{"compound": "cobalt tin selenide (Co₃Sn₂Se₂)", "space_group": "No. 166", "system": "tellurium incorporated on the selenium sublattice, 1 in 8", "method": "PBEsol", "average DOS within approximately ±0.4 eV of the Fermi level [states/eV per atom]": 0.672, "spin polarization ratio near the Fermi energy [%]": 5.64}
{"compound": "hafnium nickel silicide (Hf₂NiSi₂)", "space_group": "No. 127", "method": "r2SCAN", "average DOS within approximately ±0.4 eV of the Fermi level [states/eV per atom]": 0.354, "Hill shear modulus [GPa]": 102.1, "Hill-averaged Young's modulus [GPa]": 255.0, "elastic stiffness constant C11 [GPa]": 258.4, "elastic stiffness constant C12 [GPa]": 113.8, "elastic stiffness constant C13 [GPa]": 126.5}
{"compound": "Mg-Ni-Cu compound Mg₂NiCu₃", "space_group": "No. 166", "method": "vdW-DF3-opt2", "average DOS within approximately ±0.4 eV of the Fermi level [states/eV per atom]": 0.396}
{"compound": "scandium iron carbide (Sc₃FeC₃)", "space_group": "No. 63", "system": "platinum incorporated on the iron sublattice, 1 in 4", "method": "PBEsol", "average DOS within approximately ±0.4 eV of the Fermi level [states/eV per atom]": 0.560, "spin polarization ratio near the Fermi energy [%]": 3.24, "net spin magnetization integrated over the cell [μB]": 1.433, "max. atomic spin moment ms [μB]": 0.676}